First-principles data

- hydroxylated hexagonal La2O3(0001), with 10.0 OH per nm², surface O atom (bonded to H and 3 La, and to Al of the adsorbate; 0.1 Å above the adsorbate-free surface's top heavy atom) beside the adsorbed product of the step O-H* + O-AlMeCl* → (O)2AlCl* + CH4 (earlier: AlMe2Cl monomer binds at O-H and loses Me as CH4), coverage 0.83 per nm²: r2SCAN on r2SCAN+rVV10 geometries (remark: one of several forms of this termination; the surface is metastable, as it has a lower form; the product may have lower forms) Bader charge of O (ground state) -1.44 e
- GaAlAs2:C (P-4m2, [C] = 6.8×10²⁰ cm⁻³, 6.25% of Al sites), non-SOC calculation, ordered alloy host at its undoped r2SCAN lattice constants, periodic neutral impurity array: DFT (r2SCAN) (remark: not checked against measurements) energy of the conduction valley at Γ relative to the band edge (undoped host) 0.074 eV, change on doping in the energy of the conduction valley at Γ relative to the band edge 0.201 eV, energy of the conduction valley at 0.94 of the way from Γ to M relative to the band edge (undoped host) 0.304 eV, change on doping in the energy of the conduction valley at 0.94 of the way from Γ to M relative to the band edge 0.044 eV